Simulation summary

an extra H atom in amorphous TaN, mean over cells, at the highest saddle of the easiest endless path; r²SCAN (remark: a learned potential made the glass); distance from H to the nearest host atom: 1.62 Å; coordination number of H: 3